Formula  Space group  Case  Method  Remark  Result  lab value
1T-S2Ti  -  Br_S defect, 12.5% Br substitution  r²SCAN+rVV10  -  calculated maximum gap around the Fermi energy 0.410 eV; calculated energy gap between occupied and unoccupied states 0.000 eV  undoped S2Ti (CdI2 type, P-3m1): band gap = 0.3 eV (single crystal)
beta-B2CaH8  P42/m  -  M06-SX  -  calculated maximum gap around the Fermi energy 7.030 eV; calculated energy gap between occupied and unoccupied states 7.030 eV  -
AcSe4Tl2Y  P2/m  neutral Y_Tl defect (site 1 of 2), cell size N_atoms = 32  HSE06  doubtful: the moment doesn't fit the electron count, so bands are partly filled on this k-mesh  calculated maximum gap around the Fermi energy 1.699 eV; calculated energy gap between occupied and unoccupied states 0.000 eV; net spin magnetisation per cell 1 μB; largest local magnetic moment (spin contribution) 0.084 μB  -
As2BaGeO8  C2/m  neutral V_O defect (site 2 of 3), cell size N_atoms = 36  PBE0  -  calculated maximum gap around the Fermi energy 5.313 eV; calculated energy gap between occupied and unoccupied states 5.313 eV  -
O1-NiO2  P-3m1  Zr_Ni defect, on 1 of 9 sublattice sites  r²SCAN+rVV10  -  calculated maximum gap around the Fermi energy 0.773 eV; calculated energy gap between occupied and unoccupied states 0.773 eV  -
As4Ga5InP2  Pmm2  Sn_Ga defect (site 1 of 5), on 1 of 10 sublattice sites  HSE06  -  calculated maximum gap around the Fermi energy 0.968 eV; calculated energy gap between occupied and unoccupied states 0.000 eV  -
Cs2ScCl5  P4/mmm  Se substituting for Cl (6-fold site), 1 in 20  HSE06  -  calculated maximum gap around the Fermi energy 2.951 eV; calculated energy gap between occupied and unoccupied states 1.132 eV; net spin magnetisation per cell 1 μB; largest local magnetic moment (spin contribution) 0.508 μB  -
Ag2GeHgS2Se2  C2  neutral S_Se defect, cell size N_atoms = 32  HSE06  -  calculated maximum gap around the Fermi energy 0.911 eV; calculated energy gap between occupied and unoccupied states 0.911 eV  -
KScIn2Br6  R3  neutral Br vacancy (site 1 of 2), 30-atom cell  MS0  -  calculated maximum gap around the Fermi energy 1.909 eV; calculated energy gap between occupied and unoccupied states 0.000 eV  -
H2HfSe  R3m  Sb_Se defect, on 1 of 16 sublattice sites  N12  -  calculated maximum gap around the Fermi energy 0.212 eV; calculated energy gap between occupied and unoccupied states 0.000 eV  -
Al6As4PSb  Pm  Te_Sb defect, on 1 of 4 sublattice sites  HSE06  -  calculated maximum gap around the Fermi energy 1.659 eV; calculated energy gap between occupied and unoccupied states 0.000 eV  -
palmierite-type Ba3Nb2O8  R-3m  Sb substituting for Nb, 1 in 4  r2SCAN  -  calculated maximum gap around the Fermi energy 4.268 eV; calculated energy gap between occupied and unoccupied states 4.268 eV  -
AgGeTaO5  C2/c  -  HSE06  -  calculated maximum gap around the Fermi energy 3.950 eV; calculated energy gap between occupied and unoccupied states 3.950 eV  -
UH2O4  Cmce  neutral U vacancy, 56-atom cell  HSE06  -  calculated maximum gap around the Fermi energy 3.583 eV; calculated energy gap between occupied and unoccupied states 3.583 eV  -
layered LiNbO2  -  Sn_Nb defect, on 1 of 8 sublattice sites  HISS  -  calculated maximum gap around the Fermi energy 1.427 eV; net spin magnetisation per cell 1 μB; largest local magnetic moment (spin contribution) 0.099 μB  -
3R-AlCuO2  -  Ir_Al defect, on 1 of 7 sublattice sites  B1WC  -  calculated maximum gap around the Fermi energy 3.030 eV; calculated energy gap between occupied and unoccupied states 3.030 eV  -
In8PoS7Se4  Cm  dopants close together  PBEsol  -  calculated maximum gap around the Fermi energy 0.971 eV; calculated energy gap between occupied and unoccupied states 0.971 eV  -
Ga2AlBAs4  Cm  C substituting for As (site 1 of 4), 1 in 36  HSE06  -  calculated maximum gap around the Fermi energy 1.252 eV; calculated energy gap between occupied and unoccupied states 0.000 eV  -
ilmenite CdSnO3  R-3  Ru substituting for Sn, 1 in 8  HSE06  doubtful  calculated maximum gap around the Fermi energy 1.252 eV  undoped CdSnO3 (ilmenite, R-3): band gap = 3.07 eV
portlandite CaH2O2  -  -  LDA  -  calculated maximum gap around the Fermi energy 4.229 eV; calculated energy gap between occupied and unoccupied states 4.229 eV  -
Sb2Se2Te  R3m  Pb_Sb defect (next to 6 Se), on 1 of 14 sublattice sites  rVV10  -  calculated maximum gap around the Fermi energy 0.330 eV; calculated energy gap between occupied and unoccupied states 0.000 eV  -
B-O5Ta2  -  Ag_Ta defect, on 1 of 8 sublattice sites  vdW-DF2  -  calculated maximum gap around the Fermi energy 2.163 eV; calculated energy gap between occupied and unoccupied states 0.494 eV  O5Ta2 (phase not stated): band gap = 4.0 eV (n-type)
NiRhF6  R-3  Mg substituting for Ni, 1 in 4  HSE06  doubtful  calculated maximum gap around the Fermi energy 1.952 eV  -
K3NaAu2Bi2  Pm  -  HSE06  -  calculated maximum gap around the Fermi energy 1.073 eV; calculated energy gap between occupied and unoccupied states 1.073 eV  -